Computed values

Calculations on KLiMn3O6 (space group C2) (at 12 GPa) with HSEsol yield a maximum spin magnetic moment on a single atom of 3.653 μB.

With r²SCAN, we obtain for orthorhombic Mg3FeSi2O8 (space group Pmc2_1, #26) ((001)-plane biaxial strain: +1%) a maximum spin magnetic moment on a single atom of 3.660 μB, a strain energy of 1.734 meV/atom and a ⟨σ_∥⟩ (tension positive) of 2.895 GPa.

Calculations on tetragonal Ta2VO6 (space group P4_2/mnm, #136) (ferromagnetic (001) sheets with alternating magnetization) with GGA-PBEsol yield a maximum spin magnetic moment on a single atom of 2.100 μB and a relative energy vs. FM start of -31.85 meV per V atom.

Calculations on hexagonal Ba4Fe3F14 (space group P-62m, #189) with r²SCAN yield a maximum spin magnetic moment on a single atom of 3.680 μB.